{"formula": "InGaZnO₄ in a low-density amorphous state at 4.75 g/cm³", "case": "O atom (bonded to 2 Ga and 1 Zn; 3.89 Å from the defect) at interstitial H (charge +1; as a hydroxyl; nearest metals Ga at 2.4 Å, Ga at 2.6 Å, Zn at 2.7 Å, Zn at 2.9 Å and In at 3.2 Å)", "xc": "LAK on r²SCAN geometries", "remark": "such values missed their lab check; a learned potential made the glass", "C_Q (e²qQ/h) of ¹⁷O [MHz]": 3.25}